First-principles data

Compound	Space group	Method	Result
HfZr3Cu4	Cm	r2SCAN	Hf 5d contribution to N(EF) in states per eV per Hf atom 1.30; Zr 4d contribution to N(EF) in states per eV per Zr atom 1.28; Cu 3d contribution to N(EF) in states per eV per Cu atom 0.16
Y2CrTcSi2C	Cm	r2SCAN	Y 4d contribution to N(EF) in states per eV per Y atom 0.52; Cr 3d contribution to N(EF) in states per eV per Cr atom 0.95; Tc 4d contribution to N(EF) in states per eV per Tc atom 0.96; Si 3p contribution to N(EF) in states per eV per Si atom 0.13; C 2p contribution to N(EF) in states per eV per C atom 0.11
NiSnGe	F-43m	r2SCAN	Ni 3d contribution to N(EF) in states per eV per Ni atom 0.41; Sn 5s contribution to N(EF) in states per eV per Sn atom 0.11; Sn 5p contribution to N(EF) in states per eV per Sn atom 0.19; Ge 4s contribution to N(EF) in states per eV per Ge atom 0.086; Ge 4p contribution to N(EF) in states per eV per Ge atom 0.22
ZrRhIrSn	I-4m2	r2SCAN	Zr 4d contribution to N(EF) in states per eV per Zr atom 0.18; Rh 4d contribution to N(EF) in states per eV per Rh atom 0.23; Ir 5d contribution to N(EF) in states per eV per Ir atom 0.19; Sn 5s contribution to N(EF) in states per eV per Sn atom 0.004; Sn 5p contribution to N(EF) in states per eV per Sn atom 0.10
Hf6As2S	C2/m	r2SCAN	Hf 5d contribution to N(EF) in states per eV per Hf atom 0.82; As 4s contribution to N(EF) in states per eV per As atom 0.020; As 4p contribution to N(EF) in states per eV per As atom 0.093; S 3p contribution to N(EF) in states per eV per S atom 0.060
Sc4MgPd3	P4/mmm	r2SCAN	Sc 3d contribution to N(EF) in states per eV per Sc atom 0.78; Pd 4d contribution to N(EF) in states per eV per Pd atom 0.17
AuSn3As	C2/m	r2SCAN+rVV10	Au 5d contribution to N(EF) in states per eV per Au atom 0.098; Sn 5s contribution to N(EF) in states per eV per Sn atom 0.084; Sn 5p contribution to N(EF) in states per eV per Sn atom 0.40; As 4s contribution to N(EF) in states per eV per As atom 0.056; As 4p contribution to N(EF) in states per eV per As atom 0.16
HfMoSi	Pnma	r2SCAN	Hf 5d contribution to N(EF) in states per eV per Hf atom 0.41; Mo 4d contribution to N(EF) in states per eV per Mo atom 0.60; Si 3p contribution to N(EF) in states per eV per Si atom 0.080
Y3Ag2Sn	Cmmm	r2SCAN	Y 4d contribution to N(EF) in states per eV per Y atom 1.13; Ag 4d contribution to N(EF) in states per eV per Ag atom 0.080; Sn 5s contribution to N(EF) in states per eV per Sn atom 0.017; Sn 5p contribution to N(EF) in states per eV per Sn atom 0.39
YScMg3	P-1	r2SCAN	Y 4d contribution to N(EF) in states per eV per Y atom 1.36; Sc 3d contribution to N(EF) in states per eV per Sc atom 1.48
HfZrTiNi4As4	Pm	r2SCAN	Hf 5d contribution to N(EF) in states per eV per Hf atom 0.26; Zr 4d contribution to N(EF) in states per eV per Zr atom 0.29; Ti 3d contribution to N(EF) in states per eV per Ti atom 0.52; Ni 3d contribution to N(EF) in states per eV per Ni atom 0.19; As 4s contribution to N(EF) in states per eV per As atom 0.005; As 4p contribution to N(EF) in states per eV per As atom 0.065
CaYSc2S4	P2/m	r2SCAN	Ca 3d contribution to N(EF) in states per eV per Ca atom 0.26; Y 4d contribution to N(EF) in states per eV per Y atom 0.67; Sc 3d contribution to N(EF) in states per eV per Sc atom 1.14; S 3p contribution to N(EF) in states per eV per S atom 0.062
BaAu2	P6/mmm	r2SCAN	Ba 5d contribution to N(EF) in states per eV per Ba atom 0.34; Au 5d contribution to N(EF) in states per eV per Au atom 0.036
La2Mn12GaGe11	Cm	r2SCAN	La 5d contribution to N(EF) in states per eV per La atom 0.45; La 4f contribution to N(EF) in states per eV per La atom 0.057; Mn 3d contribution to N(EF) in states per eV per Mn atom 0.41; Ga 4s contribution to N(EF) in states per eV per Ga atom 0.024; Ga 4p contribution to N(EF) in states per eV per Ga atom 0.19; Ge 4s contribution to N(EF) in states per eV per Ge atom 0.027
MgIn2Ga9	P4/mmm	r2SCAN	In 5s contribution to N(EF) in states per eV per In atom 0.12; In 5p contribution to N(EF) in states per eV per In atom 0.27; Ga 4s contribution to N(EF) in states per eV per Ga atom 0.10; Ga 4p contribution to N(EF) in states per eV per Ga atom 0.33
Zr5FeBi3	P-62m	r2SCAN	Zr 4d contribution to N(EF) in states per eV per Zr atom 0.73; Fe 3d contribution to N(EF) in states per eV per Fe atom 0.28; Bi 6s contribution to N(EF) in states per eV per Bi atom 0.011; Bi 6p contribution to N(EF) in states per eV per Bi atom 0.077